DFT results

- orthorhombic ZnAuNi$_2$(100) surface (Pmmn), thickness t = 6.4 Å: GAM (remark: doubtful: it includes the strain energy of another functional's geometry) surface energy 1.23 J/m2